cesium cadmium fluoride (Cs4Cd3F10) (space group I4/mmm, tetragonal) / r2SCAN / m_e* (DOS) 0.52 m_e / N_c at 300 K 9.4e+18 per cm³ / splitting between the lowest and second-lowest conduction bands 0.61 eV / hole effective mass m_h* 2.1 m_e / valence-band density-of-states effective mass 8.3 m_e / 300 K effective density of valence-band states N_V 6e+20 per cm³
Na2S4O6·2H2O (space group C2, monoclinic) / r2SCAN / m_e* (DOS) 7.5 m_e / N_c at 300 K 5.2e+20 per cm³ / splitting between the lowest and second-lowest conduction bands 0.50 eV / hole effective mass m_h* 2.5 m_e / valence-band density-of-states effective mass 7.6 m_e / 300 K effective density of valence-band states N_V 5.2e+20 per cm³
CeIrH6 (space group R-3m) / r2SCAN / m_e* (DOS) 35 m_e / N_c at 300 K 5.2e+21 per cm³ / separation between the lowest conduction band and the next one of the same spin 0.00 eV / energy distance to the bottom of the conduction band of opposite spin 0.64 eV / hole effective mass m_h* 12 m_e / valence-band density-of-states effective mass 4.5 m_e
NiC4O4·4H2O (space group C2/c) / r2SCAN+U+rVV10 / m_e* (DOS) 4.5 m_e / N_c at 300 K 2.4e+20 per cm³ / separation between the lowest conduction band and the next one of the same spin 0.05 eV / hole effective mass m_h* 2.8 m_e / valence-band density-of-states effective mass 4.0 m_e / 300 K effective density of valence-band states N_V 2e+20 per cm³
La2AlN3 (space group C2/c) / r2SCAN / m_e* (DOS) 1.8 m_e / N_c at 300 K 6e+19 per cm³ / splitting between the lowest and second-lowest conduction bands 0.00 eV / hole effective mass m_h* 1.3 m_e / valence-band density-of-states effective mass 3.0 m_e / 300 K effective density of valence-band states N_V 1.3e+20 per cm³
AsFRaZn (space group P4/nmm, tetragonal) / r2SCAN / m_e* (DOS) 0.45 m_e / N_c at 300 K 7.5e+18 per cm³ / splitting between the lowest and second-lowest conduction bands 1.32 eV / hole effective mass m_h* 0.48 m_e / valence-band density-of-states effective mass 2.9 m_e / 300 K effective density of valence-band states N_V 1.2e+20 per cm³
O8S2Ti (space group R3, rhombohedral) / r2SCAN / m_e* (DOS) 11 m_e / N_c at 300 K 8.5e+20 per cm³ / splitting between the lowest and second-lowest conduction bands 0.00 eV / hole effective mass m_h* 22 m_e / valence-band density-of-states effective mass 25 m_e / 300 K effective density of valence-band states N_V 3.1e+21 per cm³
Hg5I2 (space group C2/m) / r2SCAN+rVV10 / m_e* (DOS) 0.11 m_e / N_c at 300 K 8.8e+17 per cm³ / splitting between the lowest and second-lowest conduction bands 0.51 eV / hole effective mass m_h* 0.58 m_e / valence-band density-of-states effective mass 2.1 m_e / 300 K effective density of valence-band states N_V 7.8e+19 per cm³
Ca3Ta4O12F2 (space group R-3m) / r2SCAN / m_e* (DOS) 1.4 m_e / N_c at 300 K 4e+19 per cm³ / splitting between the lowest and second-lowest conduction bands 0.00 eV / hole effective mass m_h* 2.8 m_e / valence-band density-of-states effective mass 8.6 m_e / 300 K effective density of valence-band states N_V 6.3e+20 per cm³
C13H21NO3 (space group P21) / r2SCAN+rVV10 / m_e* (DOS) 14 m_e / N_c at 300 K 1.3e+21 per cm³ / splitting between the lowest and second-lowest conduction bands 0.00 eV / hole effective mass m_h* 9.1 m_e / valence-band density-of-states effective mass 7.1 m_e / 300 K effective density of valence-band states N_V 4.7e+20 per cm³
BaCaZnP2 (space group Cmc21) / r2SCAN+rVV10 / m_e* (DOS) 0.47 m_e / N_c at 300 K 8.2e+18 per cm³ / splitting between the lowest and second-lowest conduction bands 1.22 eV / hole effective mass m_h* 0.58 m_e / valence-band density-of-states effective mass 1.0 m_e / 300 K effective density of valence-band states N_V 2.5e+19 per cm³
Hg3I2Te2 (space group C2/c, monoclinic) / r2SCAN+rVV10 / m_e* (DOS) 0.51 m_e / N_c at 300 K 9.2e+18 per cm³ / splitting between the lowest and second-lowest conduction bands 0.01 eV / hole effective mass m_h* 2.5 m_e / valence-band density-of-states effective mass 6.5 m_e / 300 K effective density of valence-band states N_V 4.2e+20 per cm³